Simulation summary

A Si atom (bonded to F and 3 C) of intact adsorbed SiMe3F on pristine Mo(110) (coverage 0.89 per nm²) was studied in r²SCAN on r²SCAN+rVV10 geometries (remark: at best metastable, as a reacted form is lower), where its Bader charge on Si in the ground state equals 2.90 e.

An In atom (bonded to 6 O; 3.89 Å from the defect) at an O vacancy holding one H (charge +1; as H on metal; the missing O was bonded to 3 In; nearest metals In at 1.9 Å, In at 2.0 Å, In at 2.1 Å, In at 3.6 Å and In at 3.7 Å) in amorphous InZnO_x (In/Zn = 5/1) was studied in r²SCAN (remark: such values missed their lab check, which had only other elements; a learned potential made the glass), where its ¹¹⁵In quadrupolar coupling constant C_Q equals 171 MHz and its electric-field-gradient (EFG) asymmetry η equals 0.84.

Within r²SCAN+rVV10 with PBEsol's Born charges and ε∞, (Al, N)-codoped rock-salt MgO (2 Al replacing Mg, 2 N replacing O, 16 formula units) (lowest arrangement found, stress-free, space group Fmmm, pseudocubic axes a ≤ b ≤ c, single domain at 0 K and fixed strain) (remark: this method missed its lab check; r2SCAN+rVV10 misses the rise in permittivity seen in real (Be,Mg)O films) is found to have a Tr(ε_static)/3 of 12.0, a static dielectric constant along a of 11.9, a static dielectric constant along b of 11.9 and a static dielectric constant along c of 12.2.

Within rev-vdW-DF2, CH3* → CH2* + H* on Ir(100) (remark: not checked against measurements) is found to have an energy change of the surface reaction, each species adsorbed on its own of -0.41 eV.

Within r²SCAN, In at the coincidence-site interface formed by Cu(111) and wurtzite-type AlN(0001) with Al termination (one solute atom per 0.72 nm², matched at 13:9 surface cells, rotated by 13.9°, AlN strained by -2.2% and -2.2%) (remark: not checked against measurements; an idealized interface, with no sites tried inside the AlN; the conductor would break within itself first) is found to have an E_seg^FS, solute from a bulk substitutional site in Cu to the Cu fracture surface (negative = binding) of -1.23 eV.

a single Au adatom on bare InP(110) was studied in transition-state theory on PBEsol with r²SCAN+rVV10's prefactor (remark: the same calculation in r2SCAN+rVV10 missed its lab check on barriers; the program warned about an electronic state; only a scale, as the barrier is under 3 kT), where its adatom hop rate per path along the easy diffusion direction at 100 °C equals 1.1e+11 s⁻¹, its adatom hop rate per path along the easy diffusion direction at 250 °C equals 2.3e+11 s⁻¹ and its adatom hop rate per path along the easy diffusion direction at 400 °C equals 3.3e+11 s⁻¹.

Pt_4 cluster on 1L-MoSe2 (lowest form found, unreacted with the surface) was studied in rev-vdW-DF2 (remark: the same calculation in r2SCAN+rVV10 missed its lab check), where its island binding energy per atom with respect to well-separated adatoms (> 0 if bound) equals 0.86 eV, its detachment energy of one atom to an isolated adatom equals 1.69 eV, its per-atom energy with the bulk metal as zero equals 2.11 eV and its splitting energy into 2-atom + 2-atom adsorbed clusters equals 2.89 eV.

Within GGA-PBEsol, Mg_4/NH-TiN(111) (full NH layer on the next N sites) (unreacted with the surface) (remark: the same calculation in r2SCAN+rVV10 missed its lab check; an idealized termination) is found to have a ΔE(upright or heaped − flat-lying) of 0.55 eV.

An O atom (bonded to 1 In and 3 Zn; to 1 In and 2 Zn without the defect; 2.68 Å from the defect) at interstitial H (charge -1; as H on metal; nearest metals Zn at 1.9 Å, In at 1.9 Å, Zn at 2.2 Å, Zn at 2.5 Å and Zn at 3.2 Å) in amorphous phase of In-Ga-Zn-O with 1:1:4 cation stoichiometry was studied in r²SCAN (remark: such values missed their lab check; a learned potential made the glass; usually not the lowest form at this charge; includes a lasting rearrangement of the glass), where its ¹⁷O quadrupolar coupling constant C_Q equals -2.39 MHz and its electric-field-gradient (EFG) asymmetry η equals 0.17.

Within GGA-PBEsol, randomly placed Ta atoms on Zr sites in ZrN in Fm-3m (12.0 per 100 lattice sites, or 24% of the Zr sites) is found to have a typical Ta–Ta nearest-neighbor distance of 3.14 Å, a typical interatomic distance from tantalum to the closest zirconium atom of 3.15 Å, a typical interatomic distance from tantalum to the closest nitrogen atom of 2.20 Å, a typical Zr–Zr nearest-neighbor distance of 3.17 Å, a typical interatomic distance from zirconium to the closest nitrogen atom of 2.25 Å and a typical N–N nearest-neighbor distance of 3.11 Å.

Within LAK on r²SCAN geometries, an O atom (bonded to 2 Ga and 1 Zn; 3.69 Å from the defect) at an O vacancy holding one H (charge +1; as H on metal; the missing O was bonded to 1 Ga and 3 Zn; nearest metals Ga at 1.7 Å, Zn at 2.0 Å, Zn at 2.1 Å, Zn at 2.6 Å and Zn at 3.4 Å) in amorphous phase of In-Ga-Zn-O with 1:3:6 cation stoichiometry (remark: such values missed their lab check; a learned potential made the glass) is found to have a ¹⁷O quadrupolar coupling constant C_Q of 5.71 MHz.

Within r²SCAN-D4/SMD//B3LYP-D4, the aqueous-phase hydrolysis of the Ge-O linkage by H3O⁺ in the Ge(OGeH3)2(OH)-OGeH3 cluster representing GeO2 (3 further explicit waters, etchant at 1 mol/L, an alternative to the lowest path found, associative path) (remark: this method missed its lab check; probably too high, as the hydronium must stay beside the bond) is found to have an effective activation Gibbs energy at 25 °C (maximum rise above the lowest preceding minimum, reactants included) of 47.0 kJ mol⁻¹.

Within r²SCAN+rVV10, the short-circuited TiN(111)/Pca2_1-Hf0.5Zr0.5O2(001)/TiN(111) heterostructure with each electrode terminated by its Ti plane (8 cation planes thick, ordered alloy, rock-salt TiN strained to fit the film, abrupt single-domain model, polarization counted from cubic fluorite, with Ta in place of the metal of the electrode's first plane at its top interface, polarized away from the top interface) (remark: the same calculation in HSE06 missed its lab check; the film became distorted at an interface) is found to have an electron injection barrier at the electrode from which the polarization points away of 0.98 eV, an electron injection barrier at the electrode to which the polarization points of 0.39 eV, a φBp at the interface where P points from the electrode into the film of 3.60 eV and a p-type SBH (polarization into the interface) of 4.19 eV.

Within HSE06 on r²SCAN+rVV10 geometries, layered hexagonal phase of Zn0.67Mg0.33O with aluminum on 12.5% of the cation sites and a compensating cation-vacancy concentration of 6.25% of those sites, constrained to stay flat (stress-free, one quasi-random Zn23Mg16Al6O48 cell) (remark: this method missed its lab check) is found to have a calculated Eg (counting any defect levels) of 3.4 eV.

the reaction Ni(Me-amd)2* → Ni(Me-amd)* + Me-amd* on Al-terminated Ni2Al3(10-11) (Me-amd: N,N'-dimethylacetamidinate) was studied in harmonic transition-state theory on r²SCAN+rVV10//rev-vdW-DF2 (remark: the same calculation in rev-vdW-DF2 missed its lab check on barriers; no saddle, as the path falls straight to the products), where its log10 of the rate constant of the forward reaction in s⁻¹ at 200 °C equals 11.4, its log10 of the rate constant of the forward reaction in s⁻¹ at 300 °C equals 11.6, its log10 of the rate constant of the forward reaction in s⁻¹ at 400 °C equals 11.7, its log10 of the reverse rate coefficient in s⁻¹ per surface site at 300 °C, for unit coverages of the reacting species equals 1.4 and its log10 of the reaction probability per gas-surface collision at 300 °C equals 0.0.

An ordered monolayer of the carboxylic acid C12H22O2 (R-COOH → RCOO* + H*, R = undec-10-enyl, H* on a surface anion) on bare monoclinic HfO2(001) was studied in optB88-vdW on rev-vdW-DF2 geometries (remark: not checked against measurements; the surface may rebuild to a lower form; a small difference, which magnifies errors; at one density or more, includes a rearrangement of the surface), where its differential reaction energy per molecule from 2.53 to 3.79 molecules/nm² (negative = favorable) equals -3.5 eV.

Within HSE06 on r²SCAN geometries, an In atom (bonded to 6 O; 2.51 Å from the defect) at interstitial H (charge -1; as a hydroxyl; nearest metals In at 2.5 Å, In at 2.5 Å, In at 2.6 Å, In at 2.8 Å and In at 3.2 Å) in amorphous InGaO_x (In/Ga = 3/1) (remark: such values missed their lab check, which had only other elements; a learned potential made the glass; metals trap two of the electrons, and in HSE06 such forms are almost never as stable as charge +1; includes a lasting rearrangement of the glass) is found to have a ¹¹⁵In quadrupolar coupling constant C_Q of 167 MHz.

A Si atom (bonded to 1 O at 1.63 Å, 2 N at 1.71 to 1.72 Å and 1 Si at 2.42 Å; 1.4 Å from the defect's centre; 1.0 Å into the amorphous Si4O5N2 from the interface) at an N vacancy (charge 0; spin moment 1 μB; 0.4 Å into the amorphous Si4O5N2 from the interface) in a stack of Si4O5N2 film on the Si(001) substrate was studied in r²SCAN ΔSCF on HSE06 geometries (remark: atoms' shifts narrowly missed their lab check; one small model of the interface; the mean of any spin-split line; the frozen core made Si's shifts 12% too large in test molecules; includes this model's interface dipole), where its Si 2p core-level binding-energy shift ΔEB from the average peak position inside the pristine silicon equals 2.13 eV.

Within r²SCAN, an O atom (bonded to 2 In and 1 Zn; 2.69 Å from the defect) at an O vacancy with one H 2.5 Å away (charge -1; as H on metal; the missing O was bonded to 4 In; the metals nearest to the vacant site are In at 1.6 Å, In at 1.9 Å, In at 2.4 Å, In at 2.6 Å and Zn at 3.6 Å) in amorphous InZnO_x (In/Zn = 2/1) (remark: such values missed their lab check; a learned potential made the glass; it may ionize in a larger cell; metals trap two of the electrons, and in HSE06 such forms are almost never as stable as charge +1) is found to have a ¹⁷O quadrupolar coupling constant C_Q of 4.65 MHz and an electric-field-gradient (EFG) asymmetry η of 0.31.

Y_Ta in tantalum nitride (Ta4N5) in I4/m, no. 87 was studied in PBEsol on r²SCAN geometries (remark: not checked against measurements), where its Y impurity formation energy, referenced to bulk Y and bulk Ta equals -0.06 eV.

Ca on Ga's site next to Sc on Ga's site in wurtzite GaN in P63mc (charge 0, spin 1/2, about C1 symmetry, nucleus: N with 3 Ga at 1.96 to 1.99 Å and 1 Ca at 2.25 Å, with the most spin) was studied in HSE06, where its isotropic ¹⁴N hfcc equals 28.7 MHz, its ¹⁴N anisotropic hyperfine constant b (A∥ = a + 2b) equals 36.2 MHz, its ¹⁴N quadrupole coupling constant e²qQ/h equals 3.97 MHz, its EFG asymmetry (Vxx − Vyy)/Vzz equals 0.02, its Voronoi spin population of the atom equals 0.768 electrons and its atomic s spin population ρs (PAW sphere) equals 0.020 electrons.

extra H atom at an interstitial site near the amorphous La2O3/amorphous SiO2 interface (3.0 Å into the amorphous La2O3 from interface 2, bonded to 1 La + 1 O at charge +1, bonded to 3 La at charge -1, Fermi level at the VBM of amorphous La2O3, against H2 molecules) was studied in HSE06 (remark: one site in one model; its depth differs with its charge; not checked against measurements), where its defect formation energy in charge state +1 equals -3.41 eV and its defect formation energy in charge state -1 equals 2.97 eV.

Within r²SCAN, the (H_i + Si_La) complex in hexagonal lanthana in P-3m1, no. 164 (charge 0, Cs symmetry, local vibrational mode: the 7th highest of 7, shared by the defect's H and Si) (remark: its lab check passed, but had no case like this) is found to have an isotopic shift Δν in the harmonic approximation (³⁰Si relative to ²⁸Si at the Si atom of the defect) of -8.1 cm⁻¹.

the reaction Ru(Me-amd)2(CO)2* → Ru(Me-amd)2(CO)* + CO* on Ru(0001) precovered with 7.5 O per nm² (1.59 nm² cell, Me-amd: N,N'-dimethylacetamidinate) was studied in RPBE//rev-vdW-DF2 (remark: the barrier may be far too high, as the path may not begin at the reactant's lowest pose), where its transition-state level on the energy profile, with the gas-phase reactant as zero equals 1.66 eV.

Within transition-state theory with Eckart tunneling on r²SCAN-D4//ωB97X-D3(BJ), gas-phase abstraction from TaCl5 by GeH3 to form TaCl4 and GeH3Cl (remark: not checked against measurements; overstated, as the saddle lies below the reactants; strong spin-orbit coupling is left out) is found to have a log₁₀ of the second-order rate constant (cm³ molecule⁻¹ s⁻¹) in the infinite-pressure limit at 100 °C of -10.8, a log₁₀ of the second-order rate constant (cm³ molecule⁻¹ s⁻¹) in the infinite-pressure limit at 200 °C of -11.4, a log₁₀ of the second-order rate constant (cm³ molecule⁻¹ s⁻¹) in the infinite-pressure limit at 300 °C of -11.8 and a log₁₀ of the second-order rate constant (cm³ molecule⁻¹ s⁻¹) in the infinite-pressure limit at 400 °C of -12.0.

the oxidation of the In–As bond in the InAs cluster model In(OH)2(H2O)-AsH2 by HO2⁻ in water (3 further explicit waters, etchant at 1 mol/L, a second alternative to the lowest path found, multistep oxidation) was studied in r²SCAN-D4/SMD//B3LYP-D4 (remark: this method missed its lab check; the metal has fewer neighbors than in many solids, so may react far more easily than its film; the metal may hold too few waters; ωB97M-V's barriers on metals are below measured ones), where its effective activation Gibbs energy at 25 °C (maximum rise above the lowest preceding minimum, reactants included) equals 69.8 kJ mol⁻¹.

the reaction SiH3N(CH3)2* → N(CH3)2* + SiH3* on Si-terminated NiSi2(111) precovered with 8.7 Cl per nm² (1.15 nm² cell) was studied in harmonic transition-state theory on r²SCAN+rVV10//rev-vdW-DF2 (remark: the same calculation in rev-vdW-DF2 missed its lab check on clean surfaces' barriers; the surface itself rearranges; may be too fast, as any rise to the separated fragments isn't counted), where its log10 of the rate constant of the forward reaction in s⁻¹ at 200 °C equals -27.2, its log10 of the rate constant of the forward reaction in s⁻¹ at 300 °C equals -20.8, its log10 of the rate constant of the forward reaction in s⁻¹ at 400 °C equals -16.3 and its log10(sr) at 300 °C, with sr the reactive sticking coefficient without blocking by the layer equals -34.1.

Within r²SCAN on r²SCAN+rVV10 geometries, 2H-MoS2 (P63/mmc) with Se on 6.25% of the S sites (2.3×10²¹ cm⁻³) (bulk layered crystal, periodic array of neutral dopants, at the undoped r2SCAN+rVV10 lattice, no spin-orbit coupling) (remark: not checked against measurements) is found to have a host-band free-carrier count per dopant of 0.00.

Within PBEsol with a finer k-mesh on r²SCAN+rVV10 geometries, WZ AlN(0001) between (0001)-oriented ruthenium plates with no voltage across them (8 cation planes thick, hcp Ru strained to fit the film, abrupt single-domain model, with 1/3 H added for each outermost cation at its top interface, at the top electrode) (remark: the same calculation in r2SCAN+rVV10 missed its lab check; sensitive to the k-mesh; includes any change in the interface's bonding) is found to have a switching-induced shift of the electron injection barrier (P away from minus toward the electrode) of -0.01 eV.

Within PBEsol on HSE06 geometries, interstitial vanadium (V, which isn't a vacancy) in diamond-cubic Ge in Fd-3m (at the measured lattice, charge +1, spin 2, about Td symmetry, nucleus: Ge with 4 Ge at 2.45 to 2.51 Å and 1 V at 2.85 Å, 2.85 Å from the atom with the most spin, mean of 6 alike) (remark: not a gapped ground state in this method; the isotropic part lacks core polarization) is found to have an isotropic ⁷³Ge hyperfine constant of -1.78 MHz and a ⁷³Ge dipolar hyperfine constant T (A∥ = a_iso + 2T) of -0.93 MHz.

the aqueous cleavage of the Sn-O bond of Sn(OH)3-OZn(OH)(H2O)2 (a cluster model of an oxide of In, Ga, Zn or Sn, such as IGZO or ITO) by H2O2 (keeping its O-O bond) (3 further explicit waters, etchant at 1 mol/L, a path on which the metal first binds the new group) was studied in LC-ωPBE-D3(BJ)/SMD//B3LYP-D4 (remark: this method missed its lab check; includes the metal's uptake of water; the metal may hold too few waters; forms with a further bridge, which can be much lower, were left out), where its Gibbs free energy of the product complex relative to the separated reactants at 25 °C equals -69.9 kJ mol⁻¹.

Au_i in calcium fluoride in Fm-3m, no. 225 (in the lowest form on its migration path) was studied in HSE06 (remark: not checked against measurements), where its relaxation volume (charge state +1, electron reservoir at the VBM) equals 21.4 Å³ and its trace of the relaxation volume tensor for q = +1, EF at the CBM equals 33.6 Å³.